Calculated properties

According to HSE06 on r²SCAN geometries, an O atom (bonded to 2 In, 1 Ga and 1 Zn; 3.01 Å from the defect) at an O vacancy (charge 0; the missing O was bonded to 2 Ga and 1 Zn; nearest metals Zn at 1.4 Å, Ga at 1.7 Å, Ga at 2.8 Å, Ga at 3.6 Å and In at 3.7 Å) in low-density non-crystalline InGaZnO4 (mass density 5.24 g/cm³) (remark: such values missed their lab check; a learned potential made the glass) has an electric quadrupole coupling constant C_Q of the O-17 nucleus of -3.10 MHz.